DFT results

[ωB97M-V//ωB97X-D3(BJ)] gaseous NiCl(NH2)⁺, doublet, cation of: amidochloronickel (remark: a ground state's spin is unsure; spin-contaminated): electronic energy of the quartet relative to the doublet = 0.02 eV
[r²SCAN-D4//ωB97X-D3(BJ)] gaseous IrHF, name: fluorohydridoiridium (remark: a ground state's spin is unsure): electronic energy of the quartet relative to the doublet = 0.10 eV